{"compound": "HfPd2Te6", "space_group": "P-3m1", "method": "TM", "near-Fermi-level density of states (DOS, window half-width ≈ 0.4 eV) [states/eV per atom]": 0.493}